Computed values

Calculations on rhombohedral MgI₂ (magnesium diiodide) (R3̄m, #166) (-0.8% biaxial strain in the (0001) plane) with PBE+D3(BJ) yield an energy relative to the unstrained cell of 0.902 meV/atom and a mean in-plane stress, positive in tension of -0.495 GPa. Calculations on NiSi2 (Fm-3m) (+3% biaxial strain in the (110) plane) with PBEsol (remark: doubtful) yield an energy relative to the unstrained cell of 16.91 meV/atom. Calculations on trigonal SnSi₅C₆ (P3m1, #156) (-0.75% biaxial strain in the (10-10) plane) with GFN1-xTB (tight binding) yield an energy relative to the unstrained cell of 1.793 meV/atom and a mean in-plane stress, positive in tension of -3.339 GPa. With PET-OMAD-S (machine-learned potential), we obtain for tetragonal ordered Cu₂Sb₀.₅As₀.₅ (P4mm, #99) (+2% uniaxial strain along [100]) an energy relative to the unstrained cell of 1.818 meV/atom and a uniaxial stress, positive in tension of 2.007 GPa. Calculations on monoclinic ordered Sc₀.₂₅Ga₀.₂₅Al₀.₅N (Pm, #6) (+1.5% biaxial strain in the (010) plane) with r²SCAN yield an energy relative to the unstrained cell of 5.786 meV/atom and a mean in-plane stress, positive in tension of 5.310 GPa. Calculations on monoclinic barium bismuth oxide (C2/m, #12) (-1% uniaxial strain along [010]) with PET-OMAD-S (machine-learned potential) yield an energy relative to the unstrained cell of 0.663 meV/atom and a uniaxial stress, positive in tension of -1.296 GPa. Calculations on hexagonal SrKCO₃F (P6̄m2, #187) (-0.75% uniaxial strain along [0001]) with PBEsol yield an energy relative to the unstrained cell of 0.406 meV/atom and a uniaxial stress, positive in tension of -0.801 GPa. With rigid-ion Morse (force field), we obtain for rhombohedral ordered Mg₀.₇₅Zn₀.₂₅O (R3m, #160) (+2% biaxial strain in the (0001) plane, other dimensions held) an energy relative to the unstrained cell of 9.255 meV/atom and a mean in-plane stress, positive in tension of 7.457 GPa. Calculations on InGa2AlSe6 (R3) (+0.8% biaxial strain in the (0001) plane) with PET-MAD-S 1.6 (machine-learned potential) yield an energy relative to the unstrained cell of 1.295 meV/atom and a mean in-plane stress, positive in tension of 1.146 GPa. Calculations on trigonal ordered Sn₀.₂Si₀.₈C (P3m1, #156) (-2% uniaxial strain along [1-100]) with PET-MAD-S 1.6 (machine-learned potential) yield an energy relative to the unstrained cell of 5.286 meV/atom and a uniaxial stress, positive in tension of -7.555 GPa. Calculations on rhombohedral ordered RuGe₀.₂₅Si₀.₇₅ (R3, #146) (+3.6% biaxial strain in the (11-20) plane) with PBEsol yield an energy relative to the unstrained cell of 40.43 meV/atom and a mean in-plane stress, positive in tension of 12.87 GPa. With Vashishta (force field), we obtain for beta-tridymite silicon(IV) oxide (+2.4% biaxial strain in the (0001) plane) an energy relative to the unstrained cell of 5.521 meV/atom and a mean in-plane stress, positive in tension of 2.053 GPa. With PET-OMat-S (machine-learned potential), we obtain for orthorhombic Zn₂AgPt₂Gd (Imm2, #44) (+2.4% biaxial strain in the (001) plane, other dimensions held) an energy relative to the unstrained cell of 14.58 meV/atom and a mean in-plane stress, positive in tension of 5.048 GPa. With GFN1-xTB (tight binding), we obtain for orthorhombic AlGa₂As₃ (Imm2, #44) (+3% uniaxial strain along [010]) an energy relative to the unstrained cell of 4.591 meV/atom and a uniaxial stress, positive in tension of 2.057 GPa. Calculations on tetragonal Sc₂LaS₄I (P4/mmm, #123) (-2% uniaxial strain along [100]) with LDA yield an energy relative to the unstrained cell of 1.711 meV/atom and a uniaxial stress, positive in tension of -0.898 GPa. With PET-MAD-S 1.6 (machine-learned potential), we obtain for rock-salt titanium(III) nitride (+0.75% uniaxial strain along [111]) an energy relative to the unstrained cell of 0.484 meV/atom and a uniaxial stress, positive in tension of 2.241 GPa. Calculations on cubic Ti₄C₃N (Pm3̄m, #221) (+1.5% uniaxial strain along [001]) with PET-MAD-S 1.6 (machine-learned potential) yield an energy relative to the unstrained cell of 3.246 meV/atom and a uniaxial stress, positive in tension of 6.736 GPa. With PBE, we obtain for Cd2Hg2ZnTe5 (R3m) (-0.75% biaxial strain in the (0001) plane) an energy relative to the unstrained cell of 0.947 meV/atom and a mean in-plane stress, positive in tension of -0.515 GPa. With PBE, we obtain for orthorhombic Sn₂Zn₃Ag₃ (Pmm2, #25) (+2.25% shear strain between [010] and [001]) an energy relative to the unstrained cell of -0.081 meV/atom and a shear stress of 0.014 GPa. With SevenNet-0 (machine-learned potential), we obtain for Pt3Ge2 (Cmcm) (+2.4% uniaxial strain along [010]) an energy relative to the unstrained cell of 2.965 meV/atom and a uniaxial stress, positive in tension of 2.365 GPa. With PBE, we obtain for Pb2ZrTiO6 (P4mm) (+1% uniaxial strain along [110]) an energy relative to the unstrained cell of 0.686 meV/atom and a uniaxial stress, positive in tension of 1.397 GPa. With MACE-MPA-0 (machine-learned potential), we obtain for trigonal Zn₅CdO₆ (P3m1, #156) (-0.5% biaxial strain in the (0001) plane) an energy relative to the unstrained cell of 0.370 meV/atom and a mean in-plane stress, positive in tension of -0.911 GPa. Calculations on trigonal ordered Ba₀.₅Ca₀.₅Sb₂O₆ (P3̄1m, #162) (-0.8% biaxial strain in the (0001) plane) with PBEsol yield an energy relative to the unstrained cell of 1.799 meV/atom and a mean in-plane stress, positive in tension of -2.261 GPa. With MACE-MPA-0 (machine-learned potential), we obtain for monoclinic ordered Hg₀.₂₅Zn₀.₇₅S₀.₅Se₀.₅ (Cm, #8) (+0.75% uniaxial strain along [100]) an energy relative to the unstrained cell of 0.310 meV/atom and a uniaxial stress, positive in tension of 0.564 GPa. With PBEsol, we obtain for tetragonal ZnSnSb₂ (zinc tin antimonide) (I4̄2d, #122) (+2.4% biaxial strain in the (001) plane, other dimensions held) an energy relative to the unstrained cell of 10.75 meV/atom and a mean in-plane stress, positive in tension of 2.255 GPa. Calculations on spinel V₂CuS₄ (-3% biaxial strain in the (110) plane, other dimensions held) with MACE-MPA-0 (machine-learned potential) yield an energy relative to the unstrained cell of 20.94 meV/atom and a mean in-plane stress, positive in tension of -7.035 GPa. Calculations on cubic barium metatitanate (Pm3̄m, #221) (+3% biaxial strain in the (110) plane, other dimensions held) with PBE yield an energy relative to the unstrained cell of 26.88 meV/atom and a mean in-plane stress, positive in tension of 10.29 GPa. Calculations on K2Ag2SeTe (P4mm) (+1% biaxial strain in the (001) plane) with PET-OMat-S (machine-learned potential) yield an energy relative to the unstrained cell of 0.734 meV/atom and a mean in-plane stress, positive in tension of 0.395 GPa. Calculations on orthorhombic Zr₂MgO₅ (Cmcm, #63) (+0.75% biaxial strain in the (001) plane) with PBEsol yield an energy relative to the unstrained cell of 1.395 meV/atom and a mean in-plane stress, positive in tension of 2.486 GPa. With r²SCAN, we obtain for rhombohedral AlGaO₃ (R32, #155) (-1.2% biaxial strain in the (10-10) plane) an energy relative to the unstrained cell of 3.866 meV/atom and a mean in-plane stress, positive in tension of -5.738 GPa. Calculations on tetragonal SnHfSr₂O₆ (I4/m, #87) (-1.5% biaxial strain in the (001) plane) with SevenNet-0 (machine-learned potential) yield an energy relative to the unstrained cell of 5.050 meV/atom and a mean in-plane stress, positive in tension of -3.965 GPa. Calculations on B1 indium mononitride (+0.75% uniaxial strain along [001]) with r²SCAN yield an energy relative to the unstrained cell of 0.405 meV/atom and a uniaxial stress, positive in tension of 1.512 GPa.